Calculated properties

GGA-PBEsol run on ZB InP, [110], [001] shear strain component = +1.2% finished: calculated minimum direct band gap = 0.516 eV [experiment: unstrained InP (F-43m): band gap 1.35 eV (300 K)]